First-principles data

Q: What does SCAN give for tetragonal ZrPt6Ag [P4/mmm] (+2.4% (001) biaxial strain)?
A: The electronic density of states near the Fermi level (within about 0.2 eV) is 0.875 states/eV per atom.

Task: estimate the PBEsol+D3(BJ)+SOC result for tetragonal AuInSn [P4mm] (P = 4 GPa) (remark: doubtful: the k-mesh, or the interpolation on it, may be too coarse).
Answer: electronic density of states near the Fermi level (within about 0.2 eV) 0.462 states/eV per atom

Q: What does HISS give for monoclinic ordered Hf0.5Ti0.5Au [C2/m] (+2.4% strain applied along the [100] axis)?
A: The electronic density of states near the Fermi level (within about 0.2 eV) is 0.283 states/eV per atom, the electron spin polarization in an energy window around EF is -5.32 % and the max. atomic spin moment ms is 1.380 Bohr magnetons.

Q: What does LDA give for orthorhombic LaCrC2 [Amm2] (P = 8 GPa)?
A: The electronic density of states near the Fermi level (within about 0.2 eV) is 0.579 states/eV per atom, the average Fermi velocity is 1.739 10⁵ m/s, the electron spin polarization in an energy window around EF is -3.73 %, the max. atomic spin moment ms is 0.886 Bohr magnetons, the magneto-crystalline anisotropy energy per atom (positive values indicate an easy axis) is -0.023 meV atom⁻¹ and the magnetocrystalline anisotropy constant K (K > 0 for an easy axis) is -0.279 MJ/m³.